Computed values

formula, system, theory, remark, "base-10 logarithm of the per-site net rate in s⁻¹ at 150 °C, assuming no competing reactions", "base-10 logarithm of the per-site net rate in s⁻¹ at 250 °C, assuming no competing reactions", "base-10 logarithm of the per-site net rate in s⁻¹ at 350 °C, assuming no competing reactions", "base-10 logarithm of the per-site net rate in s⁻¹ at 450 °C, assuming no competing reactions"
amorphous SiO2 surface bearing 4.1 OH groups per nm², "reaction O-H* + APTES → O-Si(OEt)2(C3H8N)* + EtOH (APTES = (3-aminopropyl)triethoxysilane), A = 1.45 nm², P = 10 Pa", transition-state theory on ωB97M-V//r²SCAN+rVV10, r2SCAN+rVV10 missed its lab check on sticking probabilities; a lower path may exist; one patch of a glass that a learned potential made; the slab has a lower form; with estimated vibrations, -1.7, -0.3, -1.0, -1.5